DFT results

bare Ru(0001), surface Ru atom (bonded to 9 Ru, and to N of the adsorbate; 0.1 Å above the adsorbate-free surface's top heavy atom; one of 3 alike) beside adsorbed atomic N, coverage 0.99 per nm² by r2SCAN+rVV10 -> Ru-Ru bond length (min) 2.59 Å, d_max(Ru–Ru) 2.85 Å, Ru(surface)-N(adsorbate) bond distance 1.91 Å